Calculated properties

Q: What does r²SCAN+rVV10 give for ZnInAlSe4 (I-4, #82)?
A: The computed band gap is 1.9 eV.

Q: What does r²SCAN+rVV10 give for Tl2ZnSnS4 (I-42m, #121)?
A: The electron effective mass mn* (density of states) is 0.40 m₀, the effective density of states at the conduction band edge at 300 K is 6.4e+18 cm^-3, the spacing of the two lowest CBs is 1.67 eV, the hole effective mass is 0.64 m₀, the hole DOS effective mass is 0.90 m₀ and the effective density of states in the valence band at 300 K is 2.1e+19 cm^-3.

Task: estimate the DFT (r2SCAN) result for La2CrRh3As4 (P-4m2, #115).
Answer: saturation magnetic polarisation Js 0.19 T and spin polarization ratio at the Fermi level 5 %

Task: estimate the r²SCAN+rVV10 result for SrCuCrTe3 (P21/m, #11).
Answer: absolute value of the nuclear quadrupole coupling constant of copper 8.52 MHz, highest ν_NQR(Cu) 4.61 MHz, Vzz at the Cr nucleus -1.28 ×10²¹ V/m², EFG asymmetry (Cr) 0.77, absolute value of the nuclear quadrupole coupling constant of chromium 4.64 MHz and highest ν_NQR(Cr) 2.53 MHz